First-principles data

PET-OMat-S (machine-learned potential) predicts that Zn$_2$CdMg$_2$Se$_5$ [R3m, #160] (+1.5% biaxial strain in the (0001) plane, other dimensions held) has an E$_{strained}$ − E$_{unstrained}$ of 3.989 meV atom⁻¹ and an average in-plane stress (tensile positive) of 1.575 GPa.